Calculated properties

ωB97M-V/SMD//B3LYP-D4 run on first transition state in the aqueous cleavage of the Si-O bond of Si(CH3)(OH)2-OH (a cluster model of a low-k organosilicate) by HF with H3O⁺, 3 further explicit waters, etchant at 1 mol/L, its parts already together, associative path; at this point: Si-F forms and 3 H transfers finished: Wiberg bond order between the central Si and the leaving O = 0.70, IAO charge on the central Si atom = 1.81 e, IAO charge on the leaving O = -0.88 e, bond order (Wiberg) of the nascent Si–F bond = 0.22